First-principles data

According to DFT-r2SCAN, ordered TiGa0.5Al0.5 (P4/mmm, no. 123) has a mean density of states in a window of roughly ±0.2 eV centred on EF of 0.707 states/eV per atom.
According to DFT-PBEsol, Ti2CN (R-3m) (+3% biaxial strain in the (0001) plane) has an a-axis length of 3.092 Å, a lattice parameter c of 14.49 Å, a density ρ of 5.053 g cm⁻³, an average distance from each atom to its closest neighbor of 2.154 Å, a minimum first-shell coordination distance d_min of Ti of 2.153 Å and a longest Ti–neighbour distance in the first coordination sphere of 2.158 Å.
According to DFT-PBE, a 2D sheet of ZrReSe4 (lattice parameters set to MoReSe4 values) has a mean density of states in a window of roughly ±0.2 eV centred on EF of 0.654 states/eV per atom.
According to r²SCAN+rVV10, CdGeSe2 (P4mm, no. 99) has a heat of formation of -0.09 eV/atom.
According to BLYP, Mg2ZnO3 (P-3m1, no. 164) ((0001)-plane biaxial strain: +2%) (remark: doubtful) has a reciprocal of the direction-averaged inverse hole effective mass of 2.496 mₑ.
According to MACE-MPA-0+D3(BJ) (machine-learned potential), ZrPtS4 (P2/m) (+3% uniaxial strain along [001], other dimensions held) has an energy difference ΔE with respect to the unstrained lattice of 5.085 meV/atom and an axial stress under uniaxial loading (tensile positive) of 2.501 GPa.
According to DFT-PBE, K2PdC2 (P-3m1, no. 164) has an elastic constant C33 of 243.8 GPa, an elastic constant C44 of 5.79 GPa and a νH of 0.308.
At the revPBE level, Pb2BiNbO6 (P4/mmm, no. 123) shows a V/N of 16.1 Å³ per atom.